formula; symmetry; case; method; remark; formation enthalpy [eV]
Hf2TiZrO8; I-4; neutral Ti vacancy, 48-atom cell, from the pure elements; DFT (PBEsol); -; 15.41
Y3O4Cl; Cmcm; neutral missing Cl atom, 32-atom cell, from the pure elements; r2SCAN meta-GGA; -; 4.79
Nb2CrMn; P4/mmm; neutral antisite Cr on the Nb sublattice, 32-atom cell, from the pure elements; DFT-LDA; doubtful: it includes the strain energy of another functional's geometry; 1.06
ordered Sn0.25Si0.25Ge0.5; Pmc21; neutral antisite Si on the Sn sublattice (site 2 of 2), 32-atom cell, from the pure elements; HSE06 hybrid DFT; doubtful: it includes the strain energy of another functional's geometry; -0.17
Ir3Si7; Im-3m; neutral Si vacancy (next to 3 Ir and 1 Si), 40-atom cell, Ir-rich; SevenNet-0 (machine-learned potential); -; -0.03
ordered GaSe0.75S0.25; C2/m; neutral antisite Se on the Ga sublattice (site 4 of 4), 32-atom cell, from the pure elements; r2SCAN+rVV10; -; 2.74
Sr3Nb2O7; I4/mmm; neutral missing O atom (site 1 of 3), 24-atom cell, from the pure elements; r2SCAN meta-GGA; -; 6.92
Ga5AlAs2Sb4; Pmm2; neutral Ga-on-Sb antisite (site 4 of 4), 24-atom cell, from the pure elements; PET-OMat-S (machine-learned potential); -; 1.31
Ti6CoSb2; P-62m; neutral antisite Sb on the Ti sublattice (14-fold site), 27-atom cell, from the pure elements; DFT (PBEsol); -; 0.59
ordered Hf0.5Ti0.5N; P63/mmc; neutral missing Ti atom, 32-atom cell, from the pure elements; r2SCAN meta-GGA; -; 3.57
InAlAsSb; Pmmn; neutral antisite In on the As sublattice, 32-atom cell, from the pure elements; HSE06 hybrid DFT; doubtful: it includes the strain energy of another functional's geometry; 0.07
H2HgNCl; Pmma; neutral missing N atom, 40-atom cell, from the pure elements; PET-OMat-S+D3(BJ) (machine-learned potential); -; 2.76
Nb3Ru; Pm-3n; neutral C interstitial, 32-atom cell, Ru-rich; AM05; doubtful: it includes the strain energy of another functional's geometry; 1.05
In6NP3As2; Cm; neutral P vacancy (site 2 of 3), 36-atom cell, from the pure elements; vdW-DF2; doubtful: it includes the strain energy of another functional's geometry; 0.79
LaAl2C2; P-3m1; neutral missing C atom, 30-atom cell, from the pure elements; DFT (PBEsol); -; 1.58
Mn6Co5Pt; Immm; neutral missing Co atom (site 2 of 3), 24-atom cell, from the pure elements; HSE06 hybrid DFT; doubtful: it includes the strain energy of another functional's geometry; 0.97
SrTaNO2; P4mm; neutral missing Ta atom, 30-atom cell, from the pure elements; DFT (PBEsol); -; 13.16
Y3PS2; P-3m1; neutral P self-interstitial, 24-atom cell, from the pure elements; MS-B86bl; doubtful: it includes the strain energy of another functional's geometry; 2.55
SnSSe; P3m1; neutral antisite Se on the S sublattice (site 3 of 4), 36-atom cell, from the pure elements; r2SCAN+D3(BJ); -; 0.17
SiGe; Pmmn; neutral Li interstitial, 32-atom cell, Ge-rich; DFT-LDA; doubtful: it includes the strain energy of another functional's geometry; -0.08
Rb4AuBr3; Cmmm; neutral Br self-interstitial, 32-atom cell, from the pure elements; DFT (PBEsol); -; -1.46
CaY2Ag6; P6/mmm; neutral missing Y atom, 27-atom cell, from the pure elements; HSE06 hybrid DFT; doubtful: it includes the strain energy of another functional's geometry; 2.25
Sn3GeSi10; R3m; neutral Sn vacancy (site 1 of 3), 42-atom cell, from the pure elements; HSE06 hybrid DFT; doubtful: a label or description may not fit the structure that was computed; 2.12
ScFe12; Immm; neutral missing Fe atom (site 2 of 3), 26-atom cell, Fe-rich; DFT (PBEsol); doubtful: it relaxed to a cell whose proportions differ from the given one's by over 8%; 2.09